DFT results

DD-RSH-CAM run on Si2CN4 (Aea2), Ti in an interstitial position finished: nearest-neighbour distance dNN of Ti (neighbour: N), charge +3 = 2.11 Å, nearest-neighbour distance dNN of Ti (neighbour: N), charge +2 = 2.22 Å, nearest-neighbour distance dNN of Ti (neighbour: N), charge +1 = 2.00 Å, nearest-neighbour distance dNN of Ti (neighbour: N), charge 0 = 2.01 Å, nearest-neighbour distance dNN of Ti (neighbour: N), charge -1 = 2.06 Å, nearest-neighbour distance dNN of Ti (neighbour: C), charge -2 = 2.01 Å